ωB97M-V//ωB97X-D3(BJ) gives gaseous Cu(MeCp) (name: (methylcyclopentadienyl)copper) (remark: not checked against measurements) an adiabatic ionization energy of 7.21 eV.
B2GP-PLYP-D3(BJ)//ωB97X-D3(BJ) gives gaseous Fe(CO)3(thf) (name: tricarbonyl(tetrahydrofuran)iron) (remark: not checked against measurements; spin-contaminated; a ground state's spin is unsure) an adiabatic ionization energy of 5.97 eV.
r²SCAN-D4//ωB97X-D3(BJ) predicts that gaseous Co(SiH3)(CO)3 (name: tricarbonyl(silyl)cobalt) (remark: not checked against measurements; the double hybrid and the other functionals disagree) has an adiabatic ionization energy (AIE) including structural rearrangement of the cation of 7.99 eV, an adiabatic EA with rearrangement of the anion of 2.35 eV and an anion vertical detachment energy (after anion rearrangement) of 2.89 eV.
B2GP-PLYP-D3(BJ)//ωB97X-D3(BJ) predicts that gaseous NbF4(NEtMe) (name: (ethylmethylamido)tetrafluoroniobium) (remark: not checked against measurements; the ion is at best metastable) has an adiabatic ionization energy of 8.82 eV.